DFT results

| compound | space group | case | theory | remark | result |
|---|---|---|---|---|---|
| Al1 Ba2 Bi1 S5 (010) surface | Cmc2_1, #36 | S-terminated, with Bi beneath | r2SCAN+rVV10 | - | occupied surface-state level above the bulk VBM 0.50 eV; empty surface state depth below E_C 0.11 eV; directionally averaged tensile surface stress 0.5 N/m |
| Mg3 Nb2 O8 (111) surface | C2/m, #12 | terminated by a half layer of O, with a half layer of O and Mg beneath | r2SCAN | - | occupied surface-state level above the bulk VBM 0.85 eV; directionally averaged tensile surface stress 0.5 N/m |
| B3 La1 O6 (10-1) surface | C2/c, #15 | terminated by 2 O, with B beneath | r2SCAN | - | occupied surface-state level above the bulk VBM 0.35 eV; empty surface state depth below E_C 0.27 eV; directionally averaged tensile surface stress 1.7 N/m |
| La2 Nb1 O5 (211) surface | I4/m, #87 | terminated by O (out of 4 O), with 3 O (out of 4 O) and Nb beneath | r2SCAN | - | occupied surface-state level above the bulk VBM 1.38 eV; directionally averaged tensile surface stress 0.8 N/m |
| Ba1 Mn3 O14 P4 (10-1) surface | P2_1/c, #14 | terminated by a half layer of O, with Mn, a half layer of O, a half layer of O, P, a half layer of O and O beneath | r2SCAN+U | - | occupied surface-state level above the bulk VBM 0.29 eV; empty surface state depth below E_C 0.83 eV; directionally averaged tensile surface stress 0.2 N/m |
| Mg3 N4 W1 (110) surface | Pmn2_1, #31 | Mg-terminated, with N and Mg beneath | r2SCAN | - | occupied surface-state level above the bulk VBM 0.15 eV; empty surface state depth below E_C 0.71 eV; directionally averaged tensile surface stress -0.5 N/m |
| F6 Ir1 Zn1 (01-12) surface | R-3, #148 | F-terminated, with 2 F beneath | r2SCAN | - | occupied surface-state level above the bulk VBM 0.10 eV; directionally averaged tensile surface stress 0.5 N/m |
| Ge1 O5 Sc2 (100) surface | C2/c, #15 | O-terminated, with ScO, GeO, ScO, O, O, ScO, GeO, ScO, O, O and ScO beneath | r2SCAN | - | occupied surface-state level above the bulk VBM 0.12 eV; empty surface state depth below E_C 0.32 eV; directionally averaged tensile surface stress 0.8 N/m |
| Ca2 Ga1 Te5 Y1 (100) surface | Cmc2_1, #36 | Ca2 Ga1 Te5 Y1-terminated, with Ca2 Ga1 Te5 Y1 beneath | r2SCAN+rVV10 | - | occupied surface-state level above the bulk VBM 0.28 eV; directionally averaged tensile surface stress 0.1 N/m |
| Sr2NdSbO6 | P21/c | (010) surface, ending in O over O and SrO | r2SCAN | 4f levels left out | occupied surface-state level above the bulk VBM 0.56 eV; empty surface state depth below E_C 0.98 eV; directionally averaged tensile surface stress 0.6 N/m |
| SrB4S7 | Pmn21 | (010) surface, ending in 2 S over SrB2S | r2SCAN | - | occupied surface-state level above the bulk VBM 0.56 eV; empty surface state depth below E_C 0.45 eV; directionally averaged tensile surface stress 0.1 N/m |
| C1 Cd1 F1 O3 Rb1 (10-10) surface | P-6m2, #187 | CdF-terminated, with O beneath and, on the other side, Rb-terminated, with 2 O beneath | r2SCAN | - | occupied surface-state level above the bulk VBM 0.13 eV; mean tensile surface stress τ (in-plane average) 0.7 N/m |
| Ba2 Mn1 O3 (010) surface | C2/c, #15 | terminated by 2 Ba, with 2 O beneath | r2SCAN+U | - | occupied surface-state level above the bulk VBM 0.34 eV; directionally averaged tensile surface stress 1.4 N/m |
| Cl2 O3 Si1 Sr2 (101) surface | I4/m, #87 | Sr-terminated, with OCl beneath | r2SCAN | - | occupied surface-state level above the bulk VBM 0.70 eV; empty surface state depth below E_C 0.63 eV; directionally averaged tensile surface stress 0.3 N/m |
| Fe2ScF9 | P-3m1 | (01-11) surface, ending in half a plane of F over Fe2ScF6 | r2SCAN+U | - | occupied surface-state level above the bulk VBM 1.53 eV; empty surface state depth below E_C 0.50 eV; directionally averaged tensile surface stress 0.7 N/m |
| Cl2 Nd2 O7 Ta2 (40-1) surface | C2/m, #12 | Cl-terminated, with O beneath | r2SCAN | 4f levels left out | occupied surface-state level above the bulk VBM 0.20 eV; directionally averaged tensile surface stress 0.6 N/m |
| VO2(A) | P4/ncc, #130 | (110) surface plane, terminated by 2 O, with VO beneath | r2SCAN+U | - | occupied surface-state level above the bulk VBM 0.29 eV; directionally averaged tensile surface stress 4.5 N/m |
| Ba1 O3 Pd2 (001) surface | I4_1/amd, #141 | terminated by a half layer of Pd, with BaO3 beneath | r2SCAN | - | occupied surface-state level above the bulk VBM 0.15 eV; empty surface state depth below E_C 0.83 eV; directionally averaged tensile surface stress 0.3 N/m |
| Rb2BeF4 | Pnma | (100) surface, ending in Rb over F | r2SCAN | - | occupied surface-state level above the bulk VBM 0.26 eV; directionally averaged tensile surface stress 0.3 N/m |
| I3 Y1 (10-11) surface | R-3, #148 | I-terminated, with I and Y beneath | r2SCAN+rVV10 | - | occupied surface-state level above the bulk VBM 0.26 eV; directionally averaged tensile surface stress -0.1 N/m |
| YCuO3 | Pbcm | (111) surface, ending in O over CuO2 | r2SCAN | - | occupied surface-state level above the bulk VBM 0.34 eV; empty surface state depth below E_C 0.24 eV; directionally averaged tensile surface stress 1.9 N/m |
| Ag1 Mn1 S4 Sn1 (011) surface | Imma, #74 | terminated by a half layer of Sn, with Ag beneath | r2SCAN | - | occupied surface-state level above the bulk VBM 0.11 eV; directionally averaged tensile surface stress 0.3 N/m |
| Mg2ZnMoN4 | I-42m | (110) surface, ending in half a plane of Mg over N | r2SCAN | - | occupied surface-state level above the bulk VBM 0.19 eV; directionally averaged tensile surface stress 0.5 N/m |
| Tl2MnF5·H2O (010) surface | Cmcm, #63 | O-terminated, with 2 H, 2 F, 2 Tl and Mn2F6 beneath | r2SCAN+U+rVV10 | - | occupied surface-state level above the bulk VBM 0.14 eV; directionally averaged tensile surface stress 0.1 N/m |